Simulation summary

SbBP2 (R3m) | PBE | electronic density of states near the Fermi level (within about 0.2 eV): 0.300 states/eV per atom | average Fermi velocity: 5.452 10⁵ m/s
LuLaSn6 (P4/mmm) | SevenNet-0 (machine-learned potential) | enthalpy of formation: -0.48 eV/atom
aluminum niobate (AlNbO4) (P-4m2) | HSE06 | calculated minimum vertical band gap: 3.679 eV
Al5P3As2 (Cm) | PBEsol | average nearest-neighbor distance at the 4-coordinate Al site: 2.405 angstrom
B2 MnAu (Pm-3m) | PET-OMat-S (machine-learned potential) | enthalpy of formation: -0.05 eV/atom
CrTa (Cmmm) | PBE | B0: 209 GPa
GeTiO4 (F-43m), on the lattice of GeSiO4 | PBE | calculated minimum vertical band gap: 5.430 eV
Al2AsBi (R3m) | LDA | ρ: 5.268 g/cc | mean nearest-neighbour distance: 2.522 angstrom | a-axis lattice constant: 4.215 angstrom | c-axis lattice parameter: 20.76 angstrom | average nearest-neighbor distance at the 4-coordinate As site: 2.514 angstrom
InBN2 (P-62m) | PET-MAD-S 1.6 (machine-learned potential) (remark: doubtful: it includes the strain energy of another functional's geometry) | enthalpy of formation: -0.19 eV/atom
SnCdSSe (P-6m2), at 4 GPa | rev-vdW-DF2 | volume per atom: 24.1 A^3/atom
Ga4NP2As (Amm2), at a pressure of 8 GPa | PBE | volume per atom: 17.7 A^3/atom
Al3AsBi2 (P3m1) | PBEsol | volume per atom: 28.8 A^3/atom
Sb2S (P4/nmm) | PBE+D3(BJ) | volume per atom: 23.5 A^3/atom
NbWCN (P3m1), +2.4% (0001) biaxial strain | PBE (remark: doubtful) | total energy per atom referenced to zero strain: 24.97 meV atom⁻¹
TiNbO4 (I-4m2), under uniaxial strain of -1.6% in the [110] direction | WC | electronic density of states near the Fermi level (within about 0.2 eV): 0.635 states/eV per atom | spin polarization P close to the Fermi level: 50.90 % | largest local magnetic moment (spin contribution): 0.364 Bohr magnetons | total energy per atom referenced to zero strain: 1.175 meV atom⁻¹ | applied uniaxial stress (σ > 0 for tension): -1.874 GPa
Ga2InN3 (Immm) | HSE03 | calculated minimum vertical band gap: 1.567 eV